## the reaction SiH3Cl* → SiH3* + Cl* on Co/Si-terminated CoSi(100) precovered with 3.2 Me-amd per nm², 1.56 nm² cell, Me-amd: N,N'-dimethylacetamidinate
optB88-vdW//rev-vdW-DF2 results
remark: the same calculation in rev-vdW-DF2 missed its lab check on clean surfaces' barriers; the layer rearranges into a lower form than its reference; the layer has a lower arrangement that the search missed
activation energy of the reverse reaction from the separately adsorbed products: 1.50 eV

## decomposition of surface-bound HCOOH to surface-bound CHOH and O on Ir(211) with 9.1 coadsorbed CO per nm², 1.09 nm² cell
RPBE//rev-vdW-DF2 results
remark: the barrier may be too high, as the path starts above the reactants' lowest state
activation energy of the reverse reaction from the separately adsorbed products: 0.28 eV
E_TS − E(gas-phase reactant): 2.31 eV
transition-state energy relative to that on the clean surface, both referenced to the gas phase: 1.91 eV

## surface reaction SiH4_ads → SiH3_ads + H_ads on Mo(321) with 6.3 × 10¹⁴ cm⁻² of preadsorbed I, 1.11 nm² cell
r2SCAN+rVV10//rev-vdW-DF2 results
remark: the same calculation in rev-vdW-DF2 missed its lab check on clean surfaces' barriers
activation energy of the reverse reaction from the separately adsorbed products: 1.33 eV
E_TS − E(gas-phase reactant): -1.24 eV

## Si2H6* → SiH3SiH2* + H*, Rh(111), 2.5 Me-amd nm⁻² precoverage, 1.57 nm² cell, Me-amd: N,N'-dimethylacetamidinate
rev-vdW-DF2 results
remark: this method missed its lab check on clean surfaces' barriers; an adsorbate has partly split; the saddle has no imaginary mode on a rigid slab; the saddle is mainly another motion than the bond's breaking; further bonds break past the saddle
activation energy of the reverse reaction from the separately adsorbed products: 4.50 eV

## reaction Si3H8* → SiH3SiH2* + SiH3* on Ru/Si-terminated CsCl-type RuSi(110) precovered with 6.2 CO per nm², 0.97 nm² cell
optB88-vdW//rev-vdW-DF2 results
remark: the same calculation in rev-vdW-DF2 missed its lab check on clean surfaces' barriers; the barrier may be too high, as the path starts above the reactants' lowest state; the saddle has no imaginary mode on a rigid slab; the surface itself rearranges
activation energy of the reverse reaction from the separately adsorbed products: 2.03 eV
E_TS − E(gas-phase reactant): -0.10 eV

## the reaction SiH2I2* → SiHI2* + H* on Ni/Si-terminated NiSi(111) precovered with 8.6 CO per nm², 1.16 nm² cell
r2SCAN+rVV10//rev-vdW-DF2 results
remark: the same calculation in rev-vdW-DF2 missed its lab check on clean surfaces' barriers; the surface itself rearranges; the layer rearranges into a higher form than its reference, and a lower one may exist; the barrier may be too low, as DFT didn't follow the whole path
activation energy of the reverse reaction from the separately adsorbed products: 1.43 eV
E_TS − E(gas-phase reactant): 1.51 eV

## the reaction Si3H8* + I* → SiH3SiH2SiH2* + HI* on Si-terminated Mo3Si(110) precovered with 5.9 I per nm², 1.35 nm² cell
rev-vdW-DF2 results
remark: this method missed its lab check on clean surfaces' barriers; the layer rearranges into a higher form than its reference, and a lower one may exist
activation energy of the reverse reaction from the separately adsorbed products: 1.52 eV

## the reaction NiCl2* → NiCl* + Cl* on Ni-terminated δ-Ni2Si(100) (axes b < a < c) precovered with 5.7 I per nm², 1.05 nm² cell
r2SCAN+rVV10//rev-vdW-DF2 results
remark: the same calculation in rev-vdW-DF2 missed its lab check on clean surfaces' barriers; the barrier may be too low, as DFT didn't follow the whole path
activation energy of the reverse reaction from the separately adsorbed products: 1.26 eV
E_TS − E(gas-phase reactant): -2.64 eV
transition-state energy relative to that on the clean surface, both referenced to the gas phase: 0.83 eV